Simulation summary

Q: What does r2SCAN+rVV10 give for tetragonal MnCaSb2 (P4/nmm)?
A: The density is 5.49 g/cm³.
Experiment gives MnCaSb2 (SrZnSb2 type, Pnma) a density of 5.43 g/cm³ (single crystal, X-ray density, X-ray diffraction).

Q: What does r2SCAN give for CeNiSn2 (Cmcm)?
A: The density is 7.84 g/cm³.

Q: What does r2SCAN give for tetragonal AuScP2 (P4/nmm)?
A: The density is 7.37 g/cm³.

Q: What does r2SCAN give for orthorhombic Au5SrSb2 (Immm)?
A: The density is 11.8 g/cm³.

Task: estimate the r2SCAN result for monoclinic TiCuAgS3 (P2_1/m).
Answer: density 4.78 g/cm³

Task: estimate the r2SCAN result for Ba3ZrTa4O15 (P4/mbm).
Answer: density 7.54 g/cm³

Task: estimate the r2SCAN result for monoclinic TiAl2SrO6 (C2/c).
Answer: density 3.59 g/cm³

Task: estimate the r2SCAN result for cubic Zn6PtIrBa2 (Fm-3m).
Answer: density 7.54 g/cm³

Task: estimate the r2SCAN result for MoNi14Al (P4/mmm).
Answer: density 9.00 g/cm³

Q: What does r2SCAN+rVV10 give for Al2SnSe4 (Cccm)?
A: The density is 4.56 g/cm³.

Q: What does r2SCAN give for orthorhombic PtPd5Mg6 (Cmmm) (remark: elastically unstable)?
A: The density is 7.72 g/cm³.

Q: What does r2SCAN+rVV10 give for BaAgAsS4 (I-4)?
A: The density is 3.65 g/cm³.

Task: estimate the r2SCAN result for tetragonal In4PtPd3Sr2 (P-4m2).
Answer: density 8.12 g/cm³

Task: estimate the r2SCAN result for cubic Co3U3Sb4 (I-43d).
Answer: density 11.1 g/cm³

Task: estimate the r2SCAN result for Mg3ZnIn3 (Cmmm).
Answer: density 5.16 g/cm³

Task: estimate the r2SCAN result for cubic Pd6Y2P (Fm-3m) (remark: elastically unstable).
Answer: density 8.93 g/cm³